Computed values

crystal; system; functional; remark; result
amorphous In-Zn oxide (In:Zn = 1:3); "Zn atom (bonded to 4 O; 3.08 Å from the defect) at an O vacancy holding one H (charge +1; as H on metal; the missing O was bonded to 1 In and 3 Zn; nearest metals Zn at 1.7 Å, In at 2.1 Å, Zn at 2.2 Å, Zn at 2.5 Å and Zn at 3.1 Å)"; r²SCAN; "such values missed their lab check; a learned potential made the glass"; "⁶⁷Zn quadrupolar coupling constant C_Q 14.2 MHz; quadrupole asymmetry parameter η 0.78"
Cl-saturated Si(001)-(2×1) surface; "reaction BH3(g) + Cl* → BH2* + HCl(g) (exchange with a surface group; the two bonds swap partners) at a surface Ge atom next to Si, 2.36 nm² cell"; r²SCAN+rVV10; its k-points omit Γ, so the gap may be too wide; energy of the slab's lowest unoccupied state relative to the vacuum level after reaction and removal of any gas-phase product -4.45 eV
reaction SiH2(OH)-SiF3 + OH⁻ (Si-Si cleavage, aqueous, Si cluster model); 3 further explicit waters, etchant at 1 mol/L, associative path; PBE0-D3(BJ)/SMD//B3LYP-D4; this method missed its lab check; "ΔG‡ at 25 °C (maximum rise in G from the reactants or any prior minimum) 49.1 kJ mol⁻¹; log₁₀(k_TST/s⁻¹) per bond (25 °C, [etchant] = 1 M) 4.2"
AlCl adsorbed on Al/Ni-terminated NiAl(110) precovered with 10.7 O per nm²; 0.94 nm² cell; rev-vdW-DF2; this method missed its lab check on clean surfaces; "adsorption energy (negative values indicate binding) -4.01 eV; E_ads − E_ads(clean surface), positive if weaker -1.68 eV"
adsorbed bismuth cluster of 5 atoms on clean monoclinic HfO2(-111); lowest flat-lying form; r²SCAN+rVV10; -; "shortest Bi-Bi distance in the cluster 2.88 Å; min. distance to a surface oxygen atom 2.19 Å; Q_Bader of the cluster 0.24 e; total Hirshfeld spin moment of the cluster 0.9 μ_B; E_adh (vs. isolated cluster at its as-adsorbed geometry, positive if bound) 2.50 eV"
gas-phase reaction BiH2(SH) → BiH + H2S; -; ωB97M(2)//PBE0-D3(BJ); "not checked against measurements; spin-orbit coupling is treated only roughly"; ΔH_rxn at 298 K 49.0 kJ mol⁻¹
gas-phase reaction SiCl2F2 → SiClF2 + Cl; -; ωB97M(2)//PBE0-D3(BJ); -; Δ_rH(298 K) 480.6 kJ mol⁻¹
gas-phase reaction MoO2(OMe)2 → MoO2(OMe) + OMe; -; CCSD(T)//PBE0-D3(BJ); not checked against measurements; bond dissociation enthalpy (BDE) at 298 K 403.9 kJ mol⁻¹